LiGe3SbTe5 (#160) by DFT (r2SCAN) → net magnetic moment μ 0.00 μB/atom
TiCuIn (Cmcm) by DFT (r2SCAN) (remark: the magnetic order is undecided) → net magnetic moment μ 0.00 μB/atom